With MS2, we obtain for HfSnO4 (space group P-4m2) (pressure: 12 GPa) a reciprocal of the direction-averaged inverse hole effective mass of 1.331 m0.
With DFT-PBEsol, we obtain for PbCdSnS3 (space group P3m1) a reciprocal of the direction-averaged inverse hole effective mass of 0.411 m0, a G_Hill of 26.56 GPa, an E_VRH of 70.46 GPa, an elastic tensor component C11 of 101.7 GPa and an elastic tensor component C12 of 51.24 GPa.
Calculations on karrooite (MgTi2O5) (space group Cmcm) (+5.4% shear strain between [010] and [100]) with DFT-PBEsol (remark: doubtful) yield a reciprocal of the direction-averaged inverse hole effective mass of 1.054 m0.
With DFT-PBEsol, we obtain for InGaP2 (space group P3m1) a reciprocal of the direction-averaged inverse hole effective mass of 0.224 m0.